crystal  symmetry  method  bulk modulus [GPa]
CoSbS  P213  DFT (r2SCAN)  119
Co2NbY2  Immm  DFT (r2SCAN)  92
Al2Cu3Ca  P6/mmm  DFT (r2SCAN)  92
Os3NbTa4  Pmmm  DFT (r2SCAN)  275